DFT results

Formula	Symmetry	Case	Method	Result
Zr2Ti4GeAs2	Amm2	at p = 3 GPa	DFT-r2SCAN	longest center-to-vertex distance in the Ti coordination polyhedron 3.159 Å; (V − V0)/V0 -2.136 %
Ti4PtNiAl6	Imm2	-0.5% biaxial strain parallel to (001)	DFT-r2SCAN	longest center-to-vertex distance in the Ti coordination polyhedron 2.937 Å; out-of-plane strain normal to (001) 0.406 %
Ti8CdCu3	C2/m	-1.2% axial strain in the [001] direction	DFT-r2SCAN	longest center-to-vertex distance in the Ti coordination polyhedron 3.057 Å; mean ε_trans 0.494 %
Ti3Ni4Ge4	Immm	-1% biaxial strain in the (001) plane	DFT-r2SCAN	longest center-to-vertex distance in the Ti coordination polyhedron 2.776 Å; out-of-plane strain normal to (001) 0.684 %
Ti6C5S	C2/m	at p = 3 GPa	DFT-r2SCAN	longest center-to-vertex distance in the Ti coordination polyhedron 2.365 Å; (V − V0)/V0 -1.270 %
Ti2NbMoSe8	Cm	+1% biaxial strain parallel to (100)	rVV10	longest center-to-vertex distance in the Ti coordination polyhedron 2.650 Å; out-of-plane strain normal to (100) -0.703 %
TiSn2Pt2Se10	C2/m	at p = 1.5 GPa	r2SCAN+D3(BJ)	longest center-to-vertex distance in the Ti coordination polyhedron 2.582 Å; (V − V0)/V0 -4.557 %
Ti2N2S	Cmc2_1	+1% axial strain in the [001] direction	DFT-r2SCAN	longest center-to-vertex distance in the Ti coordination polyhedron 1.911 Å; mean ε_trans -0.230 %
HfTiV2N4	Pmm2	+1.6% axial strain in the [001] direction	DFT-r2SCAN	longest center-to-vertex distance in the Ti coordination polyhedron 2.219 Å; mean ε_trans -0.366 %
Ti2BN	Cmcm	-	DFT-r2SCAN	longest center-to-vertex distance in the Ti coordination polyhedron 2.177 Å